{"formula": "MnCaN2", "sg": "P6_3/mmc, #194", "case": "nonmagnetic calculation", "xc": "DFT-LDA", "remark": "doubtful: it includes the strain energy of another functional's geometry", "E − E_FM (FM-initialized reference) [meV per Mn atom]": 283.1}
{"formula": "MgNaAs", "sg": "P4/nmm, #129", "case": "under biaxial strain of +2.4% in the (001) plane", "xc": "PBE0@PBE", "computed band-gap energy [eV]": 2.19}
{"formula": "ordered Hf0.5Ti0.5O2", "sg": "P4/mmm, #123", "xc": "GGA-PBEsol", "computed band-gap energy [eV]": 1.36, "measured": "Hf0.5Ti0.5O2 (orthorhombic, Pbcn): optical gap 3.42 eV (film, annealed, indirect allowed transition, XPS Hf:Ti 0.38:0.62, optical absorption)"}
{"formula": "CuAu-I ordered In0.5Ga0.5As", "xc": "r2SCAN+rVV10", "Voigt–Reuss–Hill shear modulus [GPa]": 36.02, "E_VRH [GPa]": 91.52, "energy relative to the Amm2 phase [meV per atom]": 3.92, "Hill-averaged Poisson ratio": 0.271, "H_V (empirical estimate) [GPa]": 5.439}
{"formula": "In4Te2SeS", "sg": "P3m1, #156", "xc": "PBE+D3(BJ)", "c44 [GPa]": 10.17, "Hill-averaged Poisson ratio": 0.283}
{"formula": "CaNi4O7", "sg": "C2/c", "xc": "PBE+U", "largest atomic spin magnetic moment [μ_B]": 2.000}
{"formula": "AlGaIn2As3P", "sg": "Cm, #8", "case": "under biaxial strain of +1.2% in the (001) plane", "xc": "PBE0@PBE", "computed band-gap energy [eV]": 1.81}
{"formula": "HfSiC2", "sg": "Cm, #8", "xc": "PET-MAD-S 1.6 (machine-learned potential)", "remark": "without LO-TO splitting", "top zone-centre optical mode [1/cm]": 891}
{"formula": "Ga3In2YSc3N9", "sg": "P31m, #157", "xc": "GGA-PBEsol", "computed band-gap energy [eV]": 1.79}
{"formula": "SnGa2Co6Mn3", "sg": "P-3m1, #164", "case": "cell parameters taken from Mn3Co6Ga2Ge", "xc": "GGA-PBE", "remark": "doubtful: the average over energy may be far from the value at the Fermi level itself, and can even change the other way", "degree of spin polarisation around E_F [%]": 65.52}
{"formula": "MoNbN2", "sg": "I41/amd", "xc": "MACE-MPA-0 (machine-learned potential)", "remark": "without LO-TO splitting", "top zone-centre optical mode [1/cm]": 404}
{"formula": "PdFe3Na3O8", "sg": "R-3m, #166", "xc": "GGA-PBEsol", "remark": "not the ground state; doubtful: the cells may be in different spin or electronic states, so their differences needn't come from the stated change", "mean atomic volume [A^3/atom]": 11.3}